Q: What does DFT (PBEsol) give for N substituting for O in Ca4PtBiO (space group I4mm) (1 in 5)?
A: The N(E) within ~0.4 eV of EF is 0.320 states/eV per atom.

Task: estimate the SCAN+rVV10 result for Hf11CdSi8 (space group I4/m).
Answer: N(E) within ~0.4 eV of EF 0.499 states/eV per atom

Task: estimate the AM05 result for Si replacing C in Ti2C (space group I4_1/amd, no. 141) (1 of 8 replaced).
Answer: N(E) within ~0.4 eV of EF 0.621 states/eV per atom

Task: estimate the DFT (PBEsol) result for Al substituting for Ge in CaPtGe (space group P21/c) (12.5% Al) (remark: doubtful: the average over energy may be far from the value at the Fermi level itself, and can even change the other way).
Answer: N(E) within ~0.4 eV of EF 0.317 states/eV per atom